| compound | symmetry | case | theory | remark | result |
|---|---|---|---|---|---|
| BaCaCu2Si2 | P-3m1 | - | AM05 | - | bulk modulus 61 GPa |
| Cu3Si | C2/m | Bi substituting for Si, 1 in 8 | r²SCAN | - | substitution energy 1.94 eV |
| LaN2 | Fm-3m | - | HSE | - | theoretical band gap 0.00 eV |
| NbPt2 | Immm | chromium replacing niobium, substituted fraction x = 1/9 | r²SCAN+rVV10 | doubtful | net spin moment of the cell 1.976 μB |